Computed values

When La2Ni2Al in Immm is calculated with r²SCAN, the atomic volume is 20.9 Å³ per atom.

We ran r2SCAN+rVV10 on Tl2InSn2Cl7 in Imm2 and found that its atomic volume is 33.5 Å³ per atom.

When Zn3InGaO6 in Cm is calculated with r²SCAN, the atomic volume is 11.8 Å³ per atom.

When Sc2HfCo2 in Cmmm is calculated with r²SCAN, the atomic volume is 18.3 Å³ per atom.

When Ti2NiAu in P4mm is calculated with r²SCAN, the atomic volume is 15.1 Å³ per atom.

When MgTiPt14 in P4/mmm is calculated with r²SCAN, the atomic volume is 15.2 Å³ per atom.

When Na2Cu2PoO6 in C2/m is calculated with r2SCAN+U, the atomic volume is 13.0 Å³ per atom.

We ran r²SCAN on Sr2Au3Sn5 in Ibam and found that its atomic volume is 26.3 Å³ per atom.

We ran r²SCAN on TiRuAs in Pnma and found that its atomic volume is 14.9 Å³ per atom.

We ran r2SCAN+rVV10 on Na2LiInSb2 in Ibam and found that its atomic volume is 26.8 Å³ per atom.

When La2Rh3InGe4 in P-4m2 is calculated with r²SCAN, the atomic volume is 19.7 Å³ per atom.

We ran r²SCAN on Ca2RuPt3Ge4 in P-4m2 and found that its atomic volume is 18.4 Å³ per atom.

When V6RuRh5 in P2/m is calculated with r²SCAN, the atomic volume is 13.5 Å³ per atom.

We ran r2SCAN+rVV10 on GdPSe3S in P-1 and found that its atomic volume is 26.1 Å³ per atom.

When ZrNbW6 in P4/mmm is calculated with r²SCAN, the atomic volume is 16.6 Å³ per atom.

We ran r²SCAN on YAuGa6 in P4/mmm and found that its atomic volume is 19.1 Å³ per atom.